Computed values

At the ωB97M-V/SMD//B3LYP-D4 level, the seventh transition state in the aqueous cleavage of the Si-N bond of Si(NH2)2F-NHSiH3 (a cluster model of silicon nitride) by water (helped by HF) (3 further explicit waters, etchant at 1 mol/L, associative path; at this point: Si-N breaks) shows a Si-N Wiberg bond order (bond to the leaving group) of 0.10, an IAO partial charge of the central Si of 1.88 e and an intrinsic atomic orbital (IAO) charge of the departing nitrogen of -1.00 e. According to ωB97M-V/SMD//B3LYP-D4, the second transition state in the aqueous cleavage of the Si-N bond of Si(NH2)3-NH2 (a cluster model of silicon nitride) by water (helped by F⁻) (3 further explicit waters, etchant at 1 mol/L, associative path; at this point: Si-N breaks) has a Si-N Wiberg bond order (bond to the leaving group) of 0.13, an IAO partial charge of the central Si of 1.78 e and an intrinsic atomic orbital (IAO) charge of the departing nitrogen of -0.86 e. At the ωB97M-V/SMD//B3LYP-D4 level, the fourth transition state in the aqueous cleavage of the Si-N bond of Si(NH2)3-NHSi(NH2)3 (a cluster model of silicon nitride) by OH⁻ (3 further explicit waters, etchant at 1 mol/L, associative path; at this point: Si-N breaks and 2 H transfers) shows a Si-N Wiberg bond order (bond to the leaving group) of 0.35, an IAO partial charge of the central Si of 1.71 e and an intrinsic atomic orbital (IAO) charge of the departing nitrogen of -0.97 e. At the ωB97M-V/SMD//B3LYP-D4 level, the third intermediate in the aqueous cleavage of the Si-N bond of Si(OH)3-NHCH3 (a cluster model of SiCN) by F⁻ (3 further explicit waters, etchant at 1 mol/L, associative path; at this point: adduct) shows a Si-N Wiberg bond order (bond to the leaving group) of 0.37, an IAO partial charge of the central Si of 1.86 e, an intrinsic atomic orbital (IAO) charge of the departing nitrogen of -0.62 e and a Wiberg bond index (WBI) for the new Si-F bond of 0.48. At the ωB97M-V/SMD//B3LYP-D4 level, the fourth transition state in the aqueous cleavage of the Si-N bond of Si(NH2)3-N(SiH3)2 (a cluster model of silicon nitride) by F⁻ with NH4⁺ (3 further explicit waters, etchant at 1 mol/L, its parts already together, associative path; at this point: Si-N breaks) shows a Si-N Wiberg bond order (bond to the leaving group) of 0.09, an IAO partial charge of the central Si of 1.83 e and an intrinsic atomic orbital (IAO) charge of the departing nitrogen of -1.37 e. According to ωB97M-V/SMD//B3LYP-D4, the first intermediate of aqueous Si-N bond cleavage by H2O, assisted by H$_3$PO$_4$, in SiF$_3$-N(SiH$_3$)$_2$ (silicon nitride cluster model) (3 further explicit waters, etchant at 1 mol/L, associative path; at this point: adduct) has a Si-N Wiberg bond order (bond to the leaving group) of 0.74, an IAO partial charge of the central Si of 1.98 e, an intrinsic atomic orbital (IAO) charge of the departing nitrogen of -1.33 e and a Wiberg bond index (WBI) for the new Si-O bond of 0.55. According to ωB97M-V/SMD//B3LYP-D4, the fourth transition state in the aqueous cleavage of the Si-N bond of SiF3-N(SiH3)2 (a cluster model of silicon nitride) by NH2O⁻ (3 further explicit waters, etchant at 1 mol/L, associative path; at this point: Si-O forms) has a Si-N Wiberg bond order (bond to the leaving group) of 0.64, an IAO partial charge of the central Si of 1.91 e, an intrinsic atomic orbital (IAO) charge of the departing nitrogen of -1.34 e and a Si-O WBO (bond being formed) of 0.15. At the ωB97M-V/SMD//B3LYP-D4 level, intermediate 2 of the SiF$_3$-N(SiH$_3$)$_2$ + H$_3$PO$_4$ reaction (Si–N cleavage, aqueous, silicon nitride cluster model) (3 further explicit waters, etchant at 1 mol/L, associative path; at this point: adduct) shows a Si-N Wiberg bond order (bond to the leaving group) of 0.45, an IAO partial charge of the central Si of 2.00 e, an intrinsic atomic orbital (IAO) charge of the departing nitrogen of -1.11 e and a Wiberg bond index (WBI) for the new Si-O bond of 0.64.